ωB97M-V//ωB97X-D3(BJ) predicts that the gas-phase dissociation Si(nPr)(OMe) → Si(nPr) + OCH3 (remark: not checked against measurements) has a bond dissociation energy at 0 K of 4.71 eV.

r2SCAN-D4//ωB97X-D3(BJ) predicts that RuF₂Cl → RuF₂ + Cl (gas phase) (remark: not checked against measurements) has a bond dissociation energy at 0 K of 2.76 eV.

B2GP-PLYP-D3(BJ)//ωB97X-D3(BJ) predicts that PI₃ → PI₂ + I (gas phase) (remark: not checked against measurements) has a bond dissociation energy at 0 K of 1.86 eV.

ωB97M-V//ωB97X-D3(BJ) gives the gas-phase dissociation NiOCl → NiO + Cl (remark: not checked against measurements) a bond dissociation energy at 0 K of 3.59 eV.

PBE0-D3(BJ)//ωB97X-D3(BJ) predicts that FeBr(CO)₂ → Fe(CO)₂ + Br (gas phase) (remark: not checked against measurements; the double hybrid and the other functionals disagree; a ground state's spin is unsure) has a bond dissociation energy at 0 K of 3.70 eV.

PBE0-D3(BJ)//ωB97X-D3(BJ) predicts that the gas-phase dissociation HfCp2Br → HfCp2 + Br (remark: not checked against measurements; a ground state's spin is unsure) has a bond dissociation energy at 0 K of 4.75 eV.

r2SCAN-D4//ωB97X-D3(BJ) gives the gas-phase dissociation (SiMeCl2)2 → SiMeCl2 + SiMeCl2 (parent molecule: 1,1,2,2-tetrachloro-1,2-dimethyldisilane) (remark: not checked against measurements) a bond dissociation energy at 0 K of 3.09 eV.

B2GP-PLYP-D3(BJ)//ωB97X-D3(BJ) gives the dissociation of gaseous AlH into Al and H atoms (remark: not checked against measurements) a bond dissociation energy at 0 K of 2.96 eV.

B2GP-PLYP-D3(BJ)//ωB97X-D3(BJ) gives the gas-phase dissociation Zr(OiPr) → Zr + OiPr (remark: not checked against measurements; spin-contaminated; an atom's spin-orbit lowering may be too small) a bond dissociation energy at 0 K of 4.95 eV.

PBE0-D3(BJ)//ωB97X-D3(BJ) gives the gas-phase dissociation W(C2Me2)(CO)4 → W(CO)4 + MeC≡CMe (C2Me2: 2-butyne) (remark: not checked against measurements) a bond dissociation energy at 0 K of 2.53 eV.

PBE0-D3(BJ)//ωB97X-D3(BJ) predicts that HCHO → CH₂ + O (gas phase) (remark: not checked against measurements) has a bond dissociation energy at 0 K of 7.49 eV.

r2SCAN-D4//ωB97X-D3(BJ) predicts that the gas-phase dissociation HfCpBr2 → HfBr2 + Cp (remark: not checked against measurements) has a bond dissociation energy at 0 K of 4.72 eV.

r2SCAN-D4//ωB97X-D3(BJ) predicts that the gas-phase dissociation Ru(EtCp)Me → RuMe + EtCp (remark: not checked against measurements) has a bond dissociation energy at 0 K of 3.80 eV.

r2SCAN-D4//ωB97X-D3(BJ) gives the gas-phase dissociation InMe2(OH) → InMe(OH) + CH3 (remark: not checked against measurements) a bond dissociation energy at 0 K of 2.33 eV.

r2SCAN-D4//ωB97X-D3(BJ) predicts that the gas-phase dissociation FeCl2(CO)3 → FeCl(CO)3 + Cl (remark: not checked against measurements; a ground state's spin is unsure) has a bond dissociation energy at 0 K of 1.97 eV.

PBE0-D3(BJ)//ωB97X-D3(BJ) gives ZrHF → ZrH + F (gas phase) (remark: not checked against measurements; a ground state's spin is unsure) a bond dissociation energy at 0 K of 6.60 eV.

CCSD(T)//ωB97X-D3(BJ) gives the gas-phase dissociation InH2(NEt2) → InH(NEt2) + H (remark: not checked against measurements) a bond dissociation energy at 0 K of 3.04 eV.

B2GP-PLYP-D3(BJ)//ωB97X-D3(BJ) gives the gas-phase dissociation n-Si4H10 → Si2H5 + Si2H5 (parent molecule: tetrasilane) (remark: not checked against measurements) a bond dissociation energy at 0 K of 3.12 eV.

CCSD(T)//ωB97X-D3(BJ) gives the gas-phase dissociation SiEtCl2 → SiCl2 + C2H5 (remark: not checked against measurements) a bond dissociation energy at 0 K of 1.87 eV.

r2SCAN-D4//ωB97X-D3(BJ) gives the gas-phase dissociation SnEt2Cl → SnEtCl + C2H5 (remark: not checked against measurements) a bond dissociation energy at 0 K of 1.19 eV.

PBE0-D3(BJ)//ωB97X-D3(BJ) predicts that YCl₂Br → YCl₂ + Br (gas phase) (remark: not checked against measurements) has a bond dissociation energy at 0 K of 4.60 eV.

B2GP-PLYP-D3(BJ)//ωB97X-D3(BJ) predicts that PbS₂ → PbS + S (gas phase) (remark: not checked against measurements) has a bond dissociation energy at 0 K of 1.71 eV.

r2SCAN-D4//ωB97X-D3(BJ) gives the gas-phase dissociation RuFCl2 → RuCl2 + F (remark: not checked against measurements) a bond dissociation energy at 0 K of 3.70 eV.

CCSD(T)//ωB97X-D3(BJ) gives the gas-phase dissociation GeCl(NH2)3 → GeCl(NH2)2 + NH2 (remark: not checked against measurements) a bond dissociation energy at 0 K of 3.78 eV.